hydroxylated bixbyite In2O3(111), OH_br density = 3.4 nm⁻² (br = bridging), reaction O-H* + Ta(NMe2)5 → O-Ta(NMe2)4* + HNMe2 (first ligand exchange), slab model with a 1.78 nm² lateral cell
functional: RPBE//r2SCAN+rVV10
remark: not checked against measurements
reactant adsorption energy (negative if bound): 0.89 eV
overall reaction energy, from separated reactants to separated products: -0.02 eV
reaction energy ΔE, separated reactants → separated products, at the most favorable site found: -0.14 eV

fluorinated ZnO(10-10) in the wurtzite structure, 11.9×10¹⁴ F/cm², ligand transfer F* + SnCl2 → Cl* + SnFCl, which hands Cl to a top Zn atom (originally bonded to 4 F and 1 O), periodic surface cell, 1.34 nm² in area
functional: rev-vdW-DF2//r2SCAN+rVV10
remark: not checked against measurements; the surface is metastable, as it has a lower form
reactant adsorption energy before reaction (negative means binding): -1.10 eV
net reaction energy including product desorption, relative to the separated reactants: -0.32 eV
energy of reaction from the isolated reactants to the adsorbed products, without desorption: -1.52 eV
desorption energy (E_des) of the gas-phase product: 1.20 eV

(101)-oriented alpha-cristobalite SiO2 with a silanol number of 4.9 OH/nm2 (all single silanols), reaction O-H* + Ti(OEt)4 → O-Ti(OEt)3* + EtOH (first ligand exchange), simulation box cross-sectional area: 1.63 nm2
functional: rev-vdW-DF2//r2SCAN+rVV10
remark: not checked against measurements
E_ads before reaction (negative = bound): -1.36 eV
energy of the separated products relative to the separated reactants: -0.81 eV
ΔE_rxn (separated reactants → separated products, best site found): -1.00 eV
E(adsorbed products before desorption) − E(separated reactants): -1.51 eV
desorption energy E_des of the gaseous product: 0.70 eV

4H-SiC(0001) with one OH group on each top-layer Si, reaction O-H* + AlMe3 → O-AlMe2* + CH4 (first ligand exchange), simulation box cross-sectional area: 0.98 nm2
functional: HSE06-D3(BJ)//r2SCAN+rVV10 with a ωB97M-V cluster correction
remark: not checked against measurements; on the hexagonally stacked one of this polytype's two terraces
E_ads before reaction (negative = bound): -0.80 eV
energy of the separated products relative to the separated reactants: -2.45 eV
E(adsorbed products before desorption) − E(separated reactants): -2.61 eV
desorption energy E_des of the gaseous product: 0.16 eV

bare (110)-oriented GaAs substrate, etch step CH3F(g) → CH3 (on 1 As) + F (on 1 Ga) (CH3F breaking its C-F bond), simulation box with 1.35 nm² in-plane area
functional: r2SCAN+rVV10
remark: not checked against measurements
E_ads of the reactant (negative if bound): -0.46 eV
E(product) − E(separated reactants): -1.54 eV

hydroxylated m-HfO2(-111) with 2.3 terminal and 2.3 bridging OH per nm², reaction O-H* + TaF5 → O-TaF4* + HF (first ligand exchange), simulation box cross-sectional area: 1.31 nm2
functional: rev-vdW-DF2//r2SCAN+rVV10
remark: not checked against measurements
E_ads before reaction (negative = bound): -3.10 eV
energy of the separated products relative to the separated reactants: -1.36 eV
ΔE_rxn (separated reactants → separated products, best site found): -1.79 eV
E(adsorbed products before desorption) − E(separated reactants): -1.96 eV
desorption energy E_des of the gaseous product: 0.60 eV

amorphous InGaZnO4 with 6.9 OH per nm², reaction O-H* + InMe2(dmp) → O-InMe(dmp)* + CH4 (first ligand exchange; dmp = 3-dimethylaminopropyl), 1.16 nm² cell
functional: HSE06-D3(BJ)//r2SCAN+rVV10
remark: not checked against measurements; a bond of the adsorbed molecule has already changed; includes a rearrangement of the surface; one patch of a glass that a learned potential made
E_ads before reaction (negative = bound): -1.38 eV

stepped Si(001)-2x1:H surface, SB steps, no rebonding at the edge, reaction SnH4(g) + H* → SnH3* + H2(g) (exchange with a surface group; the molecule's Sn atom gives one of its own H atoms to the leaving group, and takes the surface's) at a surface Si atom at a step's edge, slab model with a 4.73 nm² lateral cell
functional: ωB97M-V//r2SCAN+rVV10 with a CCSD(T) cluster correction
remark: not checked against measurements
reactant adsorption energy (negative if bound): -0.31 eV
overall reaction energy, from separated reactants to separated products: -0.38 eV
energy of reaction from isolated reactants to adsorbed products, before any product desorbs: -0.46 eV
E_des of the gaseous product: 0.08 eV

hydroxylated α-Al2O3(0001), with 15.3 bridging OH per nm², reaction O-Ti(OiPr)3* + H2O → O-Ti(OH)(OiPr)2* + iPrOH (co-reactant's ligand exchange; following O-H* + Ti(OiPr)4 → O-Ti(OiPr)3* + iPrOH; the grafted Ti is bonded to one O and two OH of the surface), 1.37 nm² cell
functional: r2SCAN+rVV10
remark: not checked against measurements
E_ads before reaction (negative = bound): -0.82 eV
energy of the separated products relative to the separated reactants: 0.33 eV
ΔE_rxn (separated reactants → separated products, best site found): 0.23 eV
E(adsorbed products before desorption) − E(separated reactants): -0.39 eV
desorption energy E_des of the gaseous product: 0.72 eV

α-AlF3(01-12) at its fivefold site, ligand transfer F* + BCl3 → Cl* + BFCl2, which hands Cl to a top Al atom (originally bonded to 5 F; already with 1 Cl in place of as many F), 1.92 nm² cell
functional: RPBE//r2SCAN+rVV10
remark: not checked against measurements; other bonds change too
reactant adsorption energy before reaction (negative means binding): 0.52 eV

2×1-reconstructed Si0.5Ge0.5(100) surface, one Cl per dimer atom, etch step Cl(g) → Cl (on its neighbour Si), with none of the surface's bonds parted (the first reaction of Cl• near the Si-Si back bond of (*Ge)(*GeCl)(*Si)SiCl), periodic surface cell, 1.22 nm² in area
functional: r2SCAN+rVV10
remark: not checked against measurements; one random arrangement of the alloy; without the halogen atom's spin-orbit coupling
reactant adsorption energy before reaction (negative means binding): -0.31 eV

LaF3 (0001), ligand transfer F* + GeCl4 → Cl* + GeFCl3, which hands Cl to a top La atom (originally bonded to 9 F), periodic surface cell, 1.33 nm² in area
functional: HSE06-D3(BJ)//r2SCAN+rVV10
remark: not checked against measurements; other bonds change too
reactant adsorption energy before reaction (negative means binding): -0.76 eV
net reaction energy including product desorption, relative to the separated reactants: -0.12 eV
energy of reaction from the isolated reactants to the adsorbed products, without desorption: -1.09 eV
desorption energy (E_des) of the gas-phase product: 0.97 eV

bare TiN(100) facet, reaction SiH2(NHtBu)2 → SiH2(NHtBu)* + NHtBu* (dissociative adsorption), slab model with a 1.16 nm² lateral cell
functional: r2SCAN+rVV10
remark: not checked against measurements; its electronic state is in doubt
reactant adsorption energy (negative if bound): -2.53 eV
energy of the product relative to the separated reactants: -1.33 eV
ΔE_rxn from the separated reactants to the product, at the most favourable site found: -1.48 eV

β-Si3N4(0001) with respective NH2 and NH surface densities of 6.0 and 6.0 nm⁻², reaction N-H* + AlHMe2 → N-AlMe2* + H2 (first ligand exchange), simulation box cross-sectional area: 1.50 nm2
functional: HSE06-D3(BJ)//r2SCAN+rVV10
remark: not checked against measurements
E_ads before reaction (negative = bound): -1.71 eV
energy of the separated products relative to the separated reactants: -1.13 eV
ΔE_rxn (separated reactants → separated products, best site found): -1.56 eV
E(adsorbed products before desorption) − E(separated reactants): -1.22 eV
desorption energy E_des of the gaseous product: 0.09 eV

2×1-reconstructed Ge(001), otherwise H-terminated, reaction BCl3(g) → BCl2* + Cl* (dissociative adsorption; BCl2 goes to the Ge atom and Cl to the Sn atom) at the two atoms of one dimer (bare Ge and bare Sn), slab model with a 2.56 nm² lateral cell
functional: RPBE//r2SCAN+rVV10
remark: not checked against measurements
reactant adsorption energy (negative if bound): 0.26 eV
energy of the product relative to the separated reactants: -0.54 eV

bare (111) surface of cubic bixbyite Y2O3, etch step PF3(g) → F (on 3 Y) + PF2 (on 1 O and 1 Y) (PF3 breaking its P-F bond), simulation box with 1.94 nm² in-plane area
functional: HSE06-D3(BJ)//r2SCAN+rVV10
remark: not checked against measurements; the adsorbed state is a chemically bound adduct; the path starts from an adduct
E_ads of the reactant (negative if bound): -1.20 eV

clean GaN(10-10), reaction Ga(CH3)3(g) → Ga(CH3)2* + CH3* (dissociative adsorption; Ga(CH3)2 goes to the N atom and CH3 to the Ga atom) at two top atoms that face each other across a trough (bare Ga and bare N), 1.32 nm² cell
functional: RPBE//r2SCAN+rVV10
remark: not checked against measurements
reactant adsorption energy (negative if bound): -0.15 eV
energy of the product relative to the separated reactants: -0.66 eV

otherwise clean InP(110), reaction AsH3(g) + CH3* → AsH2* + CH4(g) (exchange with a surface group; the molecule's H atom bonds to the surface group's C atom, and the rest of the molecule stays on the surface) at a surface In atom, a neighbouring P bears H, 1.47 nm² cell
functional: rev-vdW-DF2//r2SCAN+rVV10
remark: not checked against measurements
reactant adsorption energy (negative if bound): -0.56 eV
overall reaction energy, from separated reactants to separated products: -1.09 eV
energy of reaction from isolated reactants to adsorbed products, before any product desorbs: -1.27 eV
E_des of the gaseous product: 0.19 eV

β-ZrF4(100) with one added ZrF4 unit, ligand transfer F* + SiCl4 → Cl* + SiFCl3, which hands Cl to the added Zr atom (originally bonded to 6 F; already with 2 Cl in place of as many F), 1.54 nm² cell
functional: ωB97M-V//r2SCAN+rVV10
remark: not checked against measurements
reactant adsorption energy before reaction (negative means binding): -0.64 eV
energy of reaction from the isolated reactants to the adsorbed products, without desorption: -0.14 eV
overall reaction energy for the lowest-energy surface structure found, separated reactants to separated products: -0.23 eV

InF3 (01-12), ligand transfer F* + SiCl(CH3)3 → Cl* + SiF(CH3)3, which hands Cl to a top In atom (originally bonded to 6 F), periodic surface cell, 1.17 nm² in area
functional: RPBE//r2SCAN+rVV10
remark: not checked against measurements
reactant adsorption energy before reaction (negative means binding): 0.33 eV
net reaction energy including product desorption, relative to the separated reactants: -0.56 eV
energy of reaction from the isolated reactants to the adsorbed products, without desorption: -0.36 eV
desorption energy (E_des) of the gas-phase product: -0.19 eV

bare m-ZrO2(-111) surface, ligand transfer O* + TiF4 → O-TiF3* + F*, which hands F to a top Zr atom (originally bonded to 6 O), periodic surface cell, 1.33 nm² in area
functional: r2SCAN+rVV10
remark: not checked against measurements
reactant adsorption energy before reaction (negative means binding): -2.97 eV
E(product) − E(separated reactants): -2.78 eV

MgO (100) surface, no adsorbates, ligand transfer O* + TiF4 → O-TiF3* + F*, which hands F to a top Mg atom (originally bonded to 5 O), periodic surface cell, 1.41 nm² in area
functional: ωB97M-V//r2SCAN+rVV10
remark: not checked against measurements
reactant adsorption energy before reaction (negative means binding): -2.37 eV
E(product) − E(separated reactants): -0.02 eV

hydroxylated rutile SnO2(110) (4.7 terminal OH nm⁻², 4.7 bridging OH nm⁻²), reaction O-InCl2* + H2O → O-InCl(OH)* + HCl (co-reactant's ligand exchange; following O-H* + InCl3 → O-InCl2* + HCl; the grafted In is bonded to one O and one OH of the surface), slab model with a 1.29 nm² lateral cell
functional: ωB97M-V//r2SCAN+rVV10
remark: not checked against measurements; sensitive to the slab's thickness
reactant adsorption energy (negative if bound): -0.90 eV
reaction energy ΔE, separated reactants → separated products, at the most favorable site found: 0.60 eV
energy of reaction from isolated reactants to adsorbed products, before any product desorbs: 0.25 eV

bare AlN(000-1)-2×2 surface with Al adatoms, reaction GaCl3(g) → GaCl2* + Cl* (dissociative adsorption; GaCl2 goes to the N rest atom and Cl to the Al adatom) at an adatom and the nearest rest atom (bare Al and bare N), slab model with a 1.00 nm² lateral cell
functional: rev-vdW-DF2//r2SCAN+rVV10
remark: not checked against measurements
reactant adsorption energy (negative if bound): -4.87 eV

Ge(100)-(2×1), with one OH and one H on each dimer, and every OH on the same side of the row, reaction O-H* + SiH2Cl2 → O-SiH2Cl* + HCl (first ligand exchange), 1.28 nm² cell
functional: ωB97M-V//r2SCAN+rVV10
remark: not checked against measurements
reactant adsorption energy (negative if bound): -0.67 eV
overall reaction energy, from separated reactants to separated products: -0.37 eV
reaction energy ΔE, separated reactants → separated products, at the most favorable site found: -0.53 eV
energy of reaction from isolated reactants to adsorbed products, before any product desorbs: -0.80 eV
E_des of the gaseous product: 0.44 eV

clean Au(111), etch step CF4(g) → CF3 (on 1 Au) + F (on 3 Au) (CF4 breaking its C-F bond), periodic surface cell, 1.16 nm² in area
functional: r2SCAN+rVV10
remark: not checked against measurements
reactant adsorption energy before reaction (negative means binding): -0.24 eV
E(product) − E(separated reactants): 1.05 eV

otherwise hydrogen-terminated diamond (110), reaction C2H2(g) → C2H2* (addition to dangling bonds; one C atom bonds to the bare site) at a bare C atom, adsorbate on an adjacent C: H, cell area: 1.07 nm²
functional: HSE06-D3(BJ)//r2SCAN+rVV10 with a CCSD(T) cluster correction
remark: not checked against measurements
E_ads before reaction (negative = bound): -0.24 eV
energy of reaction from isolated reactants to product: -0.45 eV

otherwise H-covered InN(0001), reaction SiH2Cl2(g) + NH2* → NH(SiH2Cl)* + HCl(g) (exchange with a surface group; the two bonds swap partners) at a surface In atom, H on three top atoms in four, a neighbouring In bears H, 1.30 nm² cell
functional: ωB97M-V//r2SCAN+rVV10
remark: not checked against measurements; the surface rearranged as it relaxed
reactant adsorption energy (negative if bound): -0.77 eV
overall reaction energy, from separated reactants to separated products: -0.12 eV
energy of reaction from isolated reactants to adsorbed products, before any product desorbs: -0.17 eV
E_des of the gaseous product: 0.05 eV

hydroxylated TiO2 (anatase) (001), 4.7 terminal OH/nm^2, reaction OH* + phenol → OPh* + H2O (surface group's replacement), slab model with a 1.28 nm² lateral cell
functional: rev-vdW-DF2//r2SCAN+rVV10
remark: not checked against measurements
reactant adsorption energy (negative if bound): -0.81 eV
overall reaction energy, from separated reactants to separated products: -0.19 eV
energy of reaction from isolated reactants to adsorbed products, before any product desorbs: -0.39 eV
E_des of the gaseous product: 0.19 eV

clean GaP(110), reaction NH3(g) → NH2* + H* (dissociative adsorption; NH2 goes to the Ga atom and H to the P atom) at two bonded surface atoms (bare Ga and bare P), 1.25 nm² cell
functional: HSE06-D3(BJ)//r2SCAN+rVV10
remark: not checked against measurements
E_ads before reaction (negative = bound): -1.47 eV
energy of reaction from isolated reactants to product: -0.51 eV

GaF3 (01-12) facet at its site of sixfold coordination, ligand transfer F* + SiHCl(CH3)2 → Cl* + SiHF(CH3)2, which hands Cl to a top Ga atom (originally bonded to 6 F), periodic surface cell, 2.01 nm² in area
functional: r2SCAN+rVV10
remark: not checked against measurements
reactant adsorption energy before reaction (negative means binding): -1.22 eV
net reaction energy including product desorption, relative to the separated reactants: -0.60 eV
energy of reaction from the isolated reactants to the adsorbed products, without desorption: -1.95 eV
desorption energy (E_des) of the gas-phase product: 1.35 eV